First-principles data

With r2SCAN+rVV10, we obtain for the band of the Si-O stretch of O bonded to Hf and Si (mixed with the Hf-O stretch of O bonded to Hf and Si; one mode per cell) at the reacting site before the step O-HfCl3* + iPrOH → O-HfCl2(OiPr)* + HCl (earlier: HfCl4 binds at O-H and loses Cl as HCl) on hydroxylated α-cristobalite SiO2(101) (single silanols, 4.9 OH/nm²) (in-plane cell area of 1.6 nm²) a ⟨d⟩ of the stretching bonds of 1.620 Å, a Cartesian interatomic force constant along the bond of 23.5 eV/Å² and a proportion of the band due to the named motion of 53 %.
Calculations on the band of the C-H stretch of CH3 bonded to Mo and Si (the higher in wavenumber of 2 such; 2 modes per cell) at the reacting site before the step Cl* + SiMe3* → SiMe3Cl (earlier: SiMe3Cl dissociates at its bond to Cl) on bare (110)-oriented Mo (in-plane cell area of 1.1 nm²) with r2SCAN+rVV10 yield a ⟨d⟩ of the stretching bonds of 1.094 Å and a Cartesian interatomic force constant along the bond of 30.3 eV/Å².
Calculations on the band of the Ru-C stretch of CH bonded to two C and Ru (mixed with the skeletal bend at CH bonded to two C and Ru; the higher in wavenumber of 2 such; one mode per cell) at the reacting site after the step RuCp2 → Ru(C5H5)* + C5H5* on bare Ru(0001) (1.0 nm² cell) with r2SCAN+rVV10 (remark: the product may have lower forms) yield a ⟨d⟩ of the stretching bonds of 2.172 Å, a Cartesian interatomic force constant along the bond of 5.2 eV/Å² and a proportion of the band due to the named motion of 47 %.
With r2SCAN+rVV10, we obtain for the band of the Si-H stretch of SiH3 bonded to O (the highest in wavenumber of 3 such; one mode per cell) at the reacting site after the step O-H* + SiH3(NiPr2) → O-SiH3* + HNiPr2 on amorphous InGaZnO4 with 6.9 OH/nm² (in-plane cell area of 1.2 nm²) (remark: one small patch, and a learned potential made the glass; the product may have lower forms) a ⟨d⟩ of the stretching bonds of 1.480 Å and a Cartesian interatomic force constant along the bond of 16.8 eV/Å².
With DFT (PBEsol), we obtain for the band of the antisymmetric C-H stretch of CH3 bonded to N (the higher in wavenumber of 2 such; 3 modes per cell) at the reacting site after the step O-H* + Hf(NMe2)4 → O-Hf(NMe2)3* + HNMe2 on (0001) face of beta-Si3N4 carrying 6.0 OH sites and 6.0 NH sites per nm² (in-plane cell area of 1.5 nm²) (remark: the product may have lower forms) a ⟨d⟩ of the stretching bonds of 1.103 Å.
Calculations on the band of the Si-Si stretch of SiH2 bonded to two Si (mixed with the Si-Si stretch of SiH3 bonded to Si; one mode per cell) at the reacting site after the step Si2H6(g) → Si2H5* + H* (at an adatom and the nearest rest atom (bare Si and bare Si)) on clean Si(111)-2×2 with adatoms (1.5 nm² cell) with r2SCAN+rVV10 (remark: the product may have lower forms) yield a ⟨d⟩ of the stretching bonds of 2.348 Å, a Cartesian interatomic force constant along the bond of 8.4 eV/Å² and a proportion of the band due to the named motion of 49 %.
Calculations on the band of the O-H stretch of weakly hydrogen-bonded OH bonded to two Al (the higher in wavenumber of 2 such; one mode per cell) at the reacting site before the step O-H* + O-SiMe2(NMe2)* → (O)2SiMe2* + HNMe2 (earlier: SiMe2(NMe2)2 binds at O-H and loses NMe2 as HNMe2) on hydroxylated α-Al2O3(0001) surface with 15.3 bridging OH groups per nm² (in-plane cell area of 1.4 nm²) with r2SCAN+rVV10 yield a ⟨d⟩ of the stretching bonds of 0.955 Å, a Cartesian interatomic force constant along the bond of 51.5 eV/Å² and a dHB(H···C) of 2.26 Å.
Calculations on the band of the Mo-O stretch of O bonded to Hf and Mo (one mode per cell) at the reacting site after the step O-H* + MoO2Cl2 → O-MoO2Cl* + HCl on HfO2(001) (monoclinic, hydroxylated, 7.6 bridging OH/nm²) (in-plane cell area of 1.1 nm²) with DFT (PBEsol) (remark: the product may have lower forms) yield a ⟨d⟩ of the stretching bonds of 1.755 Å.